{"formula": "NiSi(010) slab with one Nb atom substituted at the Si site 3.3 Å below its Ni/Si-terminated surface", "case": "axes chosen so that b < a < c", "xc": "rev-vdW-DF2", "Nb height above the topmost atoms of the clean surface [Å]": -2.99, "off-center displacement of Nb [Å]": 0.56, "r(Nb–nearest Ni) [Å]": 2.48, "r(Nb–nearest Si) [Å]": 2.60, "Bader net atomic charge Q(Nb) [e]": 1.09, "maximal displacement magnitude among host atoms [Å]": 0.90}
{"formula": "ZnGaInO4", "sg": "P2/m", "case": "complex formed by Li incorporated on the Zn sublattice and N incorporated on the O sublattice, cation-ordered structure, O site coordinated by 2 Ga + 2 Zn, average distance 2.03 Å, total magnetic moment 2 μB for q = +2 and 1 μB for q = +1, metastable configuration for q = +2", "xc": "DD-r2SCAN + one-dimensional multiphonon theory with HSE06 coupling", "remark": "one charge is never the lowest (negative U); such values missed their lab check badly, and real capture can be far faster", "direct multiphonon hole capture cross-section at 300 K, charge state +1 [cm²]": 3.5e-18}
{"formula": "interstitial Ir in amorphous AlN", "case": "Fermi energy at midgap", "xc": "r2SCAN+rVV10 on r2SCAN geometries", "remark": "not checked against measurements; a learned potential made the glass", "preferred charge state [e]": 0.00}
{"formula": "polar orthorhombic (Pca21) HfO2 with Ce on 12.5% of the cation sites", "case": "ε = +2% (biaxial), (111) film, Hf28Ce4O64 SQS supercell, uniform P reversal, oxygen moving across the cation planes via a Pbcm structure", "xc": "r2SCAN+rVV10", "mean anion travel with respect to the cation sublattice [Å]": 0.793, "Z* of an anion averaged over its travel [e]": -2.05}
{"formula": "bare tetragonal SrTiO3(001), TiO2-ended", "case": "ordered monolayer of the phosphonic acid C4H11O3P (R-PO(OH)2 → RPO3H* + H*, R = butyl, H* on a surface anion), 2.2 × 10¹⁴ molecules/cm², 2 per cell", "xc": "optB88-vdW on rev-vdW-DF2 geometries", "remark": "not checked against measurements", "energy of reaction per attached molecule starting from the unfunctionalised substrate and the gas (negative if downhill) [eV]": -3.60}
{"formula": "a parallel bilayer of Bi2Se3 with its upper layer shifted 7/12 of the cell's long diagonal from AbCaB BcAbC stacking", "case": "sites lettered from the bottom, anions in capitals, AbCaB CaBcA is at 1/3", "xc": "r2SCAN+rVV10", "remark": "not checked against measurements", "energy relative to AbCaB CaBcA stacking [meV per unit cell]": 29.53, "interlayer separation measured between the facing planes of atoms [Å]": 3.062}
{"formula": "AlN(0001), with three F for every four top Al atoms", "case": "Cl atom (in ClH2Si; bonded to Si, and to Al of the surface) of reacted SiH2Cl2 (split into ClH2Si (on Al and F) and Cl (on Al)), coverage 1.00 per nm²", "xc": "r2SCAN on r2SCAN+rVV10 geometries", "remark": "the slab has an unscreened polarization field; other products may be lower", "initial-state Bader charge of Cl (no core hole) [e]": -0.74, "net Bader charge of the core-ionized chlorine atom, core-hole charge included [e]": -0.01, "Bader electrons gained by the adsorbate upon core-hole creation (overestimates the charge transfer)": 0.16}
{"formula": "reaction Ti(CH3NCH2)* → Ti* + CH3NCH2* on Si/Ti-terminated C54-TiSi2(131) (axes a < b < c)", "xc": "harmonic transition-state theory on r2SCAN+rVV10//rev-vdW-DF2", "remark": "the same calculation in rev-vdW-DF2 missed its lab check on barriers; no saddle was found on the path", "log10 of the rate constant of the forward reaction in s⁻¹ at 200 °C": 5.6, "log10 of the rate constant of the forward reaction in s⁻¹ at 300 °C": 7.0, "log10 of the rate constant of the forward reaction in s⁻¹ at 400 °C": 8.0, "log10 of the reverse reaction rate per site in s⁻¹ at unit coverages and 300 °C": 11.2}
{"formula": "sapphire (Al2O3)", "case": "F incorporated on the O sublattice, overall spin moment 0 μB when the defect charge is +1, 1 μB when it is 0", "xc": "HSE", "remark": "one charge is never the lowest (negative U); from an extrapolated curve; such barriers missed their lab check, and real ones can be far lower", "classical electron capture barrier at charge +1 from the configuration coordinate diagram [eV]": 0.53, "activation barrier for capture of an electron at charge +1, Marcus model [eV]": 0.55}
{"formula": "Rh", "sg": "Fm-3m", "case": "adsorbed atomic H on the (111) surface, unreconstructed, with the B step (close-packed, with a triangular microfacet), on the vicinal (332) surface with terraces 12.3 Å wide, one H per 8.0 Å of step, with H at the step, in an hcp hollow, bonded to 1 Rh of the step's edge and 2 Rh of the terrace", "xc": "GGA-PBEsol", "remark": "not checked against measurements", "energy relative to the most stable terrace site [eV]": 0.08}
{"formula": "O-doped wurtzite AlN with O on 6.25% of anion sites and charge-compensating vacancies on 2.08% of cation sites", "case": "(0001) film at +1% biaxial strain, Al47N45O3 cell, uniform polarization reversal through the layered hexagonal structure", "xc": "HSE06 on r2SCAN+rVV10 geometries", "theoretical E_gap (at the transition state) [eV]": 4.98}
{"formula": "diamond-cubic Ge", "case": "complex formed by C at a substitutional site and interstitial F, at the measured lattice, charge -1, C2v symmetry, atom: the defect's F, with 4 Ge and 1 C as neighbours", "xc": "r²SCAN", "remark": "the cell may be too small", "largest principal self-force constant with all other atoms frozen [eV/Å²]": 4.08, "middle eigenvalue of the on-site force-constant matrix with all other atoms held fixed [eV/Å²]": 3.95, "on-site force constant along the softest direction (all other atoms fixed) [eV/Å²]": 3.60}